Rb4I3F [Pm-3m] by PBEsol -> E_form -1.8 eV per atom
ordered SrSe0.25S0.75 [Pm-3m] by PBE (remark: doubtful: it includes the strain energy of another functional's geometry) -> E_form -2.1 eV per atom
TiTa2NbGe4 [I-4m2] by PET-OMAD-S (machine-learned potential) -> E_form -0.2 eV per atom
Ni2ZrSi2 [I4/mmm] by PBEsol -> E_form -0.9 eV per atom
NbTi2CN2 [I4/mmm] by PET-MAD-S 1.6 (machine-learned potential) -> E_form -1.5 eV per atom
ordered Cs0.25K0.75I [Pm-3m] by PET-OMAD-S (machine-learned potential) -> E_form -1.6 eV per atom
L12 Pt3Lu by LDA -> E_form -1.1 eV per atom
niobium indium carbide MAX phase [P63/mmc] by WC (remark: doubtful: it includes the strain energy of another functional's geometry) -> E_form -0.5 eV per atom
Bi3Mg6As [Cm] by LDA (remark: doubtful: it includes the strain energy of another functional's geometry) -> E_form -0.3 eV per atom
Ru3NbTi2 [P4/mmm] by vdW-DF-cx (remark: doubtful: it includes the strain energy of another functional's geometry) -> E_form -0.6 eV per atom
TiHfCP [P3m1] by PET-MAD-S 1.6 (machine-learned potential) -> E_form -1.0 eV per atom
Al3CuAg [P3m1] by SevenNet-0 (machine-learned potential) -> E_form -0.1 eV per atom